Computed values

When AlLaSi2(11-20) (P-3m1) (6.2 Å film) is calculated with r2SCAN+SOC (remark: doubtful: it includes the strain energy of another functional's geometry), the E_surf is 1.0 J/m2.
We ran HSE06 on Au4LaBa(100) (I-4m2) (4.2 Å film) (remark: doubtful: it includes the strain energy of another functional's geometry) and found that its E_surf is 0.7 J/m2.
When the (110) surface of ZrNi5Al4 (P4/mmm) (4.1 Å film) is calculated with N12 (remark: doubtful: it includes the strain energy of another functional's geometry), the E_surf is 1.9 J/m2.
When Zr4Mg3(0001) (P63/m) (5.0 Å film) is calculated with PBEsol, the E_surf is 1.2 J/m2.
We ran PET-MAD-S 1.6 (machine-learned potential) on In4CuAg2(001) (C2/m) (16.2 Å film) and found that its E_surf is 0.7 J/m2.
We ran HSE06 on Cr2Mo(10-10) (P63/mmc) (12.4 Å film) (remark: doubtful: it includes the strain energy of another functional's geometry) and found that its E_surf is 3.2 J/m2.
When Pd2Mg4Ca(001) (P42/mnm) (4.4 Å film) is calculated with SCAN+rVV10 (remark: doubtful: it includes the strain energy of another functional's geometry), the E_surf is 1.0 J/m2.
When the (001) surface of Sr2SnS3 (C2/c) (4.0 Å film) is calculated with PET-OMat-S (machine-learned potential), the E_surf is 0.5 J/m2.
We ran PET-OMat-S (machine-learned potential) on AgAuMn(110) (I4mm) (7.1 Å film) and found that its E_surf is 0.9 J/m2.
When the (100) surface of Zr3TiN4 (I4/mmm) (4.5 Å film) is calculated with LDA (remark: doubtful: it includes the strain energy of another functional's geometry), the E_surf is 1.8 J/m2.
We ran HSE06 on ZrCa2O4(100) (Pbam) (8.5 Å film) and found that its E_surf is 1.5 J/m2.
We ran r2SCAN+D3(BJ) on AgAt(110) (F-43m) (7.0 Å film) and found that its E_surf is 0.2 J/m2.
When RhAs(100) (Pnma) (5.6 Å film) is calculated with PBEsol, the E_surf is 1.8 J/m2.
When Ga4Ca(010) (C2/m) (12.1 Å film) is calculated with r2SCAN, the E_surf is 1.0 J/m2.
We ran HSE06 on the (10-10) surface of Hf3Ti3GeSi2 (P-62m) (12.1 Å film) (remark: doubtful: it includes the strain energy of another functional's geometry) and found that its E_surf is 2.6 J/m2.
We ran r2SCAN+SOC on Mo8WNb3(001) (Immm) (4.7 Å film) (remark: doubtful: it includes the strain energy of another functional's geometry) and found that its E_surf is 3.7 J/m2.
When Al3Zr2(100) (Fdd2) (11.9 Å film) is calculated with r2SCAN, the E_surf is 1.9 J/m2.
When Cu6Pt2Mn(100) (C2/m) (15.8 Å film) is calculated with PET-OMat-S (machine-learned potential) (remark: not the ground state), the E_surf is 1.7 J/m2.
When LiRbCl2(100) (Cmcm) (10.2 Å film) is calculated with HSE06, the E_surf is 0.2 J/m2.
When the (001) surface of V (Im-3m) (5.9 Å film) is calculated with MEAM (force field), the E_surf is 2.7 J/m2. Experiment gives V (bcc, Im-3m) a mean surface energy of 2.5 J/m².
When Ga3Sr2(001) (Cmcm) (6.5 Å film) is calculated with MACE-MPA-0 (machine-learned potential), the E_surf is 0.7 J/m2.
When RhCa2N2(001) (I4/mmm) (18.4 Å film) is calculated with HSEsol (remark: doubtful: it includes the strain energy of another functional's geometry), the E_surf is 0.9 J/m2.
We ran HSE06 on TaLi3O4(010) (C2/m) (7.6 Å film) and found that its E_surf is 1.5 J/m2.
We ran PBEsol on V2SiN2S2(11-20) (P-6m2) (4.5 Å film) and found that its E_surf is 1.8 J/m2.